First-principles data

* Ba2V3O9 (space group P21), -1% biaxial strain in the (001) plane: DFT-r2SCAN net spin moment 0.07 μB per atom
* Ti3Ru2In3 (space group P-62m): PET-MAD-S 1.6 (machine-learned potential) bulk modulus B0 126 GPa
* TaTiB4 (space group P6/mmm): DFT-r2SCAN density 8.557 g/cm^3, average nearest-neighbour interatomic distance 1.978 Å, a-axis lattice constant 3.059 Å, cell length c 6.513 Å, ⟨d⟩ from the Ta site to its 12 NNs 2.432 Å
* ordered Hf0.75Ti0.25N (space group Cmmm): DFT-HSE06 computed electronic band gap 0.00 eV